At the r²SCAN level, Ta₄Nb₂Fe₇ (space group R-3m, No. 166) shows a formation energy of -0.07 eV/atom. According to r2SCAN+U+rVV10, NaNiIO₆ (space group P312, No. 149) has a formation energy of -0.83 eV/atom. At the r²SCAN level, PuIn₄ (space group Imma, No. 74) shows a formation energy of -0.32 eV/atom. At the r²SCAN level, Zr₃C₂ (space group C2/m, No. 12) shows a formation energy of -0.83 eV/atom. According to r²SCAN, In₂Ga₄O₉ (space group P-3c1, No. 165) has a formation energy of -1.95 eV/atom. According to r2SCAN+rVV10, Ge₂Te₃ (space group P-31m, No. 162) has a formation energy of -0.04 eV/atom. According to r²SCAN, LaMnO(AsO₄) (space group P-1, No. 2) has a formation energy of -2.33 eV/atom. At the r²SCAN level, Hf2CoGe2 (space group C2/m) shows a formation energy of -0.64 eV/atom. According to r2SCAN+rVV10, Sr₂CuSn₆ (space group Amm2, No. 38) has a formation energy of -0.40 eV/atom. According to r²SCAN, Mo₂AlC MAX phase has a formation energy of -0.17 eV/atom. According to r²SCAN, SrLa₄Pt₄ (space group I4/m, No. 87) has a formation energy of -1.11 eV/atom. At the r2SCAN+U level, Bi₂NiO₆ (space group P4₂/mnm, No. 136) shows a formation energy of -1.06 eV/atom.